DFT results

Within r²SCAN, Ni3ZnSi5 [C2/c] is found to have a ratio of absorption cross-section to particle volume for a small sphere suspended in water at wavelengths of 400 to 700 nm of 12 μm²/μm³ and a ratio of absorption cross-section to particle volume for a small sphere suspended in water at wavelengths of 700 to 1350 nm of 10 μm²/μm³.
Ca₃GaP [Pnma, #62] was studied in r2SCAN+rVV10, where its ratio of absorption cross-section to particle volume for a small sphere suspended in water at wavelengths of 400 to 700 nm equals 25 μm²/μm³ and its ratio of absorption cross-section to particle volume for a small sphere suspended in water at wavelengths of 700 to 1350 nm equals 8.8 μm²/μm³.
Within r²SCAN, Tl₂F₅ [C2/c, #15] is found to have a ratio of absorption cross-section to particle volume for a small sphere suspended in water at wavelengths of 400 to 700 nm of 1.6 μm²/μm³ and a ratio of absorption cross-section to particle volume for a small sphere suspended in water at wavelengths of 700 to 1350 nm of 45 μm²/μm³.
Ca2InBi4 [I4/mmm] was studied in r2SCAN+rVV10, where its ratio of absorption cross-section to particle volume for a small sphere suspended in water at wavelengths of 400 to 700 nm equals 20 μm²/μm³ and its ratio of absorption cross-section to particle volume for a small sphere suspended in water at wavelengths of 700 to 1350 nm equals 3.1 μm²/μm³.
Sr₂In₃ [Fdd2, #43] was studied in r²SCAN, where its ratio of absorption cross-section to particle volume for a small sphere suspended in water at wavelengths of 400 to 700 nm equals 21 μm²/μm³ and its ratio of absorption cross-section to particle volume for a small sphere suspended in water at wavelengths of 700 to 1350 nm equals 4.5 μm²/μm³.
Within r²SCAN, La₂Pd₆Ga [P3̄m1, #164] is found to have a ratio of absorption cross-section to particle volume for a small sphere suspended in water at wavelengths of 400 to 700 nm of 14 μm²/μm³ and a ratio of absorption cross-section to particle volume for a small sphere suspended in water at wavelengths of 700 to 1350 nm of 5.0 μm²/μm³.
Y₂Ag₃Si [Fmmm, #69] was studied in r²SCAN, where its ratio of absorption cross-section to particle volume for a small sphere suspended in water at wavelengths of 400 to 700 nm equals 29 μm²/μm³ and its ratio of absorption cross-section to particle volume for a small sphere suspended in water at wavelengths of 700 to 1350 nm equals 5.5 μm²/μm³.
LiCeNi4 [F-43m] was studied in r²SCAN, where its ratio of absorption cross-section to particle volume for a small sphere suspended in water at wavelengths of 400 to 700 nm equals 15 μm²/μm³ and its ratio of absorption cross-section to particle volume for a small sphere suspended in water at wavelengths of 700 to 1350 nm equals 4.1 μm²/μm³.